Computed values

HSE run on Fe2(C2O4)(HPO4)2·2H2O [P-1, No. 2] finished: calculated band-gap energy = 4.13 eV
r2SCAN+rVV10 run on elpasolite Cl6Cs2LaLi [Fm-3m, No. 225] finished: closest Li–Cl contact distance = 2.55 Å, closest La–Cl contact distance = 2.76 Å, closest Cs–Cl contact distance = 3.76 Å
HSE run on CeNaO6Ti2 [R32, No. 155] finished: largest sphere-integrated Ce moment magnitude = 0.92 μB
r2SCAN+rVV10 run on AgBaNpSe3 [Cmcm, No. 63] finished: saturation magnetization = 0.28 T
r²SCAN run on Rb [I4/mmm, No. 139] finished: CIELAB lightness L* = 93, redness (a*) = -1, b* coordinate in CIELAB colour space = 6, chroma C* = 6
r2SCAN shifted to the HSE06 gap run on InAlO3 [Pnma] finished: direct-transition absorption onset at α = 1 × 10⁴ cm⁻¹ = 4.31 eV, calculated E_onset − Eg = 0.17 eV, direct-transition absorption onset at α = 10 × 10⁴ cm⁻¹ = 4.98 eV, coefficient of direct absorption for 589 nm light = 0.00 per μm, η_max of an ideal 0.5 μm thick solar cell (direct transitions only) = 0.0 %
r²SCAN run on SrRh4Sb2 [P42/mnm] finished: closest Rh–Sb contact distance = 2.64 Å, closest Sr–Sb contact distance = 3.13 Å
r2SCAN + spin-orbit coupling run on CdClF6P [P1, No. 1] finished: r2SCAN+SOC band gap = 4.02 eV
r²SCAN run on As4Hf2Ni3PdTi [Pm, No. 6] finished: (ρλ)_max (worst transport axis) = 165 ×10⁻¹⁶ Ω m²
r2SCAN+rVV10 run on AgScTe2 [R3m, No. 160] finished: modulus of rigidity (G) = 15.0 GPa, Young's modulus of elasticity = 41.1 GPa, transverse contraction ratio = 0.37, mass per unit volume = 5.89 g/cm³, hydrostatic bulk modulus = 52.5 GPa, AU = 1.4
r2SCAN+rVV10 run on Cl5Cs2ITc [I4mm, No. 107] finished: per-atom electron population of the occupied Cl(3p) states = 5.5, centre of gravity of the occupied Cl 3p states with respect to the top of the valence band = -2.31 eV
r²SCAN run on Mg5SnO4(BO3)2 [C2/m] finished: average volume per atom = 9.8 Å³/atom
r²SCAN run on CoCuS4Sn [Imma, No. 74] finished: non-SOC r2SCAN band gap = 0.57 eV
r²SCAN run on Y3Zn3Ge [Imm2] finished: closest Zn–Ge contact distance = 2.45 Å, shortest Zn–Zn bond length = 2.49 Å, closest Y–Zn contact distance = 3.00 Å, closest Y–Ge contact distance = 3.04 Å
r2SCAN+rVV10 run on AuBr6CuRb [P1, No. 1] finished: effective mass of holes at an angle of 6° to [10−1] = 2.9 m₀, hole effective mass at 8° from the normal to the ac plane = 7.9 m₀, effective mass of holes at an angle of 25° to [101] = 9.9 m₀
r2SCAN+rVV10 run on BaLa3Se4 [Cmmm, No. 65] finished: EFG tensor eigenvalue Vzz for Ba = 1.77 ×10²¹ V/m², asymmetry parameter η of the Ba EFG tensor = 0.46, Ba NQCC (absolute value) = 10.1 MHz, highest zero-field quadrupole resonance frequency of the Ba nuclei = 5.22 MHz